Calculations on an N atom (bonded to 1 Al at 1.90 Å and 3 Ga at 1.96 Å; 6.1 Å into the Al0.25Ga0.75N from the interface at the Ga face (0001) of GaN) in a stack of pseudomorphic Al0.25Ga0.75N on GaN(0001) with PBEsol ΔSCF on HSE06 geometries (remark: atoms' shifts narrowly missed their lab check; one small model of the interface; the alloy is an ordered stand-in; includes this model's interface dipole) yield a N 1s CLS vs. mean BE inside GaN of -0.05 eV, an initial-state ΔBE(N 1s) vs. mean line in the GaN interior of -0.18 eV and a final-state (relaxation) component of the N 1s chemical shift referenced to the mean peak position inside the GaN of 0.13 eV.